Calculated properties

| Formula | Method | Remark | Log10 of the forward rate constant in s⁻¹ (200 °C, per site at unit coverages) | Log10 of the forward rate constant in s⁻¹ (300 °C, per site at unit coverages) | Log10 of the forward rate constant in s⁻¹ (400 °C, per site at unit coverages) | Log10 of the backward rate constant in s⁻¹ (300 °C, per site at unit coverages) |
|---|---|---|---|---|---|---|
| conversion of adsorbed CH2C(CH)O and adsorbed oxygen into adsorbed CHC(CH)O and adsorbed OH on Ru(10-15) | harmonic transition-state theory on r²SCAN+rVV10//rev-vdW-DF2 | the same calculation in rev-vdW-DF2 missed its lab check on barriers | -4.6 | -1.4 | 0.8 | 2.3 |